Simulation summary

aqueous conversion of [Sc(C3H2O4)(OH)(H2O)4] (pentagonal bipyramidal, singlet, ligand bound by 2 carboxyl O) to [Sc(C3H2O4)(OH)(H2O)3] (octahedral, singlet, ligand bound by 2 carboxyl O), balanced by liquid water; ligand, in any protonation state: malonate by PBE0-D3(BJ)/SMD//B3LYP-D4 with no outer waters (remark: not checked against measurements) → standard Gibbs energy change at 25 °C -15.3 kJ/mol
aqueous conversion of [In(C4H4O6)(OH)(H2O)4] (octahedral, singlet, ligand bound by 1 carboxyl O, protonated at alcohol O ×2) to [In(C4H4O6)(OH)(H2O)2] (octahedral, singlet, ligand bound by 1 alcohol OH and 2 carboxyl O, protonated at alcohol O and coordinated alcohol O), balanced by liquid water; ligand, in any protonation state: L-tartrate by ωB97M-V/SMD//B3LYP-D4 with 12 explicit outer waters and a learned potential's vibrations (remark: not checked against measurements; unsure by about 10 kJ/mol) → standard Gibbs energy change at 25 °C 5.0 kJ/mol
the aqueous conversion of [Sn(C2H3O2)(OH)(H2O)] (distorted trigonal pyramidal, singlet, ligand bound by 1 carboxyl O) to [Sn(C2H3O2)(OH)(H2O)] (seesaw, singlet, ligand bound by 2 carboxyl O), ligand, in any protonation state: acetate by PBE0-D3(BJ)/SMD//B3LYP-D4 with no outer waters (remark: not checked against measurements) → standard Gibbs energy change at 25 °C 1.9 kJ/mol
aqueous conversion of [TiO(C2H4O2)(OH)2]²⁻ (distorted square pyramidal, singlet, ligand bound by 2 alcohol O) to [Ti(C2H4O2)(OH)4]²⁻ (octahedral, singlet, ligand bound by 2 alcohol O), balanced by liquid water; ligand, in any protonation state: ethylene glycol by r2SCAN-D4/SMD//B3LYP-D4 with no outer waters (remark: not checked against measurements) → standard Gibbs energy change at 25 °C 2.0 kJ/mol
aqueous conversion of [Sc(C6H6O7)(H2O)4]⁺ (pentagonal bipyramidal, singlet, ligand bound by 1 alcohol OH and 2 carboxyl O, protonated at carboxyl O and coordinated alcohol O) to [Sc(C6H6O7)(H2O)5]⁺ (square antiprismatic, singlet, ligand bound by 1 alcohol OH and 2 carboxyl O, protonated at carboxyl O and coordinated alcohol O), balanced by liquid water; ligand, in any protonation state: citrate by ωB97M-V/SMD//B3LYP-D4 with 12 explicit outer waters and a learned potential's vibrations (remark: not checked against measurements; unsure by about 10 kJ/mol) → standard Gibbs energy change at 25 °C 20.0 kJ/mol
aqueous conversion of [RuO2(C4H4O6)(H2O)] (trigonal bipyramidal, triplet, ligand bound by 1 alcohol O and 1 carboxyl O, protonated at alcohol O and carboxyl O) to [RuO2(C4H4O6)(H2O)2] (octahedral, triplet, ligand bound by 1 alcohol O and 1 carboxyl O, protonated at alcohol O and carboxyl O), balanced by liquid water; ligand, in any protonation state: L-tartrate by r2SCAN-D4/SMD//B3LYP-D4 with no outer waters (remark: not checked against measurements) → standard Gibbs energy change at 25 °C 8.4 kJ/mol
aqueous conversion of [Co(C3H4N2)2(OH)(H2O)3]⁺ (octahedral, quartet, ligand bound by 2 ring N, protonated at ring N ×2) to [Co(C3H3N2)(C3H4N2)(H2O)4]⁺ (octahedral, quartet, ligand bound by 2 ring N, protonated at ring N), balanced by liquid water; ligand, in any protonation state: pyrazole by LC-ωPBE-D3(BJ)/SMD//B3LYP-D4 with no outer waters (remark: not checked against measurements) → standard Gibbs energy change at 25 °C 0.8 kJ/mol
aqueous conversion of [Sn(C2H8NO)2(OH)2]²⁺ (distorted seesaw, singlet, ligand bound by 2 alcohol OH, protonated at amine N ×2 and coordinated alcohol O ×2) to [Sn(C2H7NO)2]²⁺ (seesaw, singlet, ligand bound by 2 alcohol OH and 2 amine N, protonated at coordinated alcohol O ×2), balanced by liquid water; ligand, in any protonation state: ethanolamine by PBE0-D3(BJ)/SMD//B3LYP-D4 with no outer waters (remark: not checked against measurements) → standard Gibbs energy change at 25 °C -6.6 kJ/mol
aqueous conversion of [Ru(NH3)6(H2O)]⁴⁺ (capped trigonal prismatic, singlet) to [Ru(NH3)6]⁴⁺ (octahedral, triplet), liquid water as the balancing species by ωB97M-V/SMD//B3LYP-D4 with 12 explicit outer waters and a learned potential's vibrations (remark: not checked against measurements; unsure by about 10 kJ/mol) → standard Gibbs energy change at 25 °C 29.0 kJ/mol
aqueous conversion of [Zn(C6H5N3)2(H2O)4]²⁺ (octahedral, singlet, ligand bound by 2 ring N, protonated at ring N ×2) to [Zn(C6H5N3)2(H2O)2]²⁺ (tetrahedral, singlet, ligand bound by 2 ring N, protonated at ring N ×2), balanced by liquid water; ligand, in any protonation state: benzotriazole by LC-ωPBE-D3(BJ)/SMD//B3LYP-D4 with no outer waters (remark: not checked against measurements) → standard Gibbs energy change at 25 °C 1.0 kJ/mol
the aqueous conversion of [GaF3(OH)(H2O)]⁻ (trigonal bipyramidal, singlet) to [GaF3(OH)]⁻ (tetrahedral, singlet), balanced by liquid water by r2SCAN-D4/SMD//B3LYP-D4 with no outer waters (remark: not checked against measurements) → standard Gibbs energy change at 25 °C -9.6 kJ/mol
the aqueous conversion of [Bi(C2H4NO2)(OH)(H2O)3]⁺ (pentagonal pyramidal, singlet, ligand bound by 1 amine N and 1 carboxyl O) to [Bi(C2H4NO2)(OH)(H2O)]⁺ (seesaw, singlet, ligand bound by 1 amine N and 1 carboxyl O), balanced by liquid water; ligand, in any protonation state: glycinate by ωB97M-V/SMD//B3LYP-D4 with no outer waters (remark: not checked against measurements) → standard Gibbs energy change at 25 °C -0.6 kJ/mol
aqueous conversion of [Ca(C4H5O6)(H2O)7]⁺ (square antiprismatic, singlet, ligand bound by 1 carboxyl O, protonated at alcohol O ×2 and carboxyl O) to [Ca(C4H5O6)(H2O)6]⁺ (capped trigonal prismatic, singlet, ligand bound by 1 carboxyl O, protonated at alcohol O ×2 and carboxyl O), balanced by liquid water; ligand, in any protonation state: L-tartrate by ωB97M-V/SMD//B3LYP-D4 with no outer waters (remark: not checked against measurements) → standard Gibbs energy change at 25 °C -1.6 kJ/mol
aqueous conversion of [Sn(C3H2O4)(OH)3(H2O)]⁻ (distorted octahedral, singlet, ligand bound by 2 carboxyl O) to [Sn(C3H2O4)(OH)3]⁻ (trigonal bipyramidal, singlet, ligand bound by 2 carboxyl O), balanced by liquid water; ligand, in any protonation state: malonate by PBE0-D3(BJ)/SMD//B3LYP-D4 with no outer waters (remark: not checked against measurements) → standard Gibbs energy change at 25 °C 9.8 kJ/mol
the aqueous conversion of [Ca(HSO4)(H2O)7]⁺ (square antiprismatic, singlet, ligand bound by 1 sulfuryl O, protonated at sulfuryl O) to [Ca(HSO4)(H2O)6]⁺ (dodecahedral, singlet, ligand bound by 2 sulfuryl O, protonated at sulfuryl O), balanced by liquid water; ligand, in any protonation state: sulfate by ωB97M-V/SMD//B3LYP-D4 with no outer waters (remark: not checked against measurements) → standard Gibbs energy change at 25 °C 0.9 kJ/mol
aqueous conversion of [Ca(C6H5O7)(OH)(H2O)3]²⁻ (distorted capped trigonal prismatic, singlet, ligand bound by 1 alcohol OH and 2 carboxyl O, protonated at coordinated alcohol O) to [Ca(C6H4O7)(H2O)5]²⁻ (capped trigonal prismatic, singlet, ligand bound by 1 alcohol O and 1 carboxyl O), balanced by liquid water; ligand, in any protonation state: citrate by r2SCAN-D4/SMD//B3LYP-D4 with no outer waters (remark: not checked against measurements) → standard Gibbs energy change at 25 °C 26.4 kJ/mol